Simulation summary

| crystal | symmetry | case | method | remark | highest zone-center phonon frequency [cm-1] |
|---|---|---|---|---|---|
| In3Al2SbSe6 | C2/m | - | PET-MAD-S 1.6 (machine-learned potential) | without LO-TO splitting | 293 |
| MgVI4 | R-3m | - | LDA | without LO-TO splitting | 302 |
| Cd2HgTe3 | Cmc21 | - | r²SCAN | without LO-TO splitting | 149 |
| IrC | P63/mmc | - | r²SCAN | without LO-TO splitting | 116 |
| CrB-type tantalum monoboride | - | (001)-plane biaxial strain: +0.8% | MACE-MPA-0 (machine-learned potential) | without LO-TO splitting | 556 |
| CaHOBr | P63mc | - | vdW-DF2 | without LO-TO splitting | 3457 |
| Ba3CdN2O | P4/mmm | constrained to the Ba3CoN2O lattice | SevenNet-0 (machine-learned potential) | without LO-TO splitting | 625 |
| Ti3Mo3AgAl | R3 | - | PET-MAD-S 1.6 (machine-learned potential) | without LO-TO splitting | 330 |
| Cs2Hg3Sn2S8 | P-1 | - | MACE-MPA-0 (machine-learned potential) | without LO-TO splitting | 338 |
| ordered Hg0.2Zn0.8Te | I-4m2 | - | SevenNet-0 (machine-learned potential) | without LO-TO splitting | 170 |
| Sc6AlN7 | Immm | (001)-plane biaxial strain: -0.8% | HSE06 | without LO-TO splitting | 741 |
| Ti2Al | P-62m | - | SOGGA | without LO-TO splitting | 380 |
| Cs2InScS4 | P-3m1 | constrained to the Rb2InScS4 lattice | r²SCAN | without LO-TO splitting | 353 |
| Au2BrI | P-421m | -0.5% uniaxial strain along [110] | rVV10 | without LO-TO splitting | 213 |
| K2HfCl4Br2 | I4/m | constrained to the Rb2HfCl4Br2 lattice | r2SCAN+D3(BJ)-ATM | without LO-TO splitting | 311 |
| SnCoGe | F-43m | - | PBEsol | without LO-TO splitting | 205 |
| TiPtS3Te | P3m1 | - | HSE06+D3(BJ) | without LO-TO splitting | 369 |
| LaIrSn3 | I4mm | - | PBEsol | without LO-TO splitting | 222 |
| CoN (cobalt mononitride) | F-43m | -4.5% [110] uniaxial strain | r²SCAN | without LO-TO splitting | 658 |
| PdIrGeSi | P4mm | - | PET-OMat-S (machine-learned potential) | without LO-TO splitting | 341 |
| Nb5Ag | Cmmm | on the lattice of Nb5Cu | PBEsol | without LO-TO splitting | 250 |
| Ga2B4As3Sb3 | P3m1 | (0001)-plane biaxial strain: +2% | r²SCAN | without LO-TO splitting | 654 |
| Si4C3Ge | Pmm2 | -1% biaxial strain in the (001) plane | HSE06 | without LO-TO splitting | 809 |
| Ti4O | Pm-3m | constrained to the Zr4O lattice | HSE06 | without LO-TO splitting | 275 |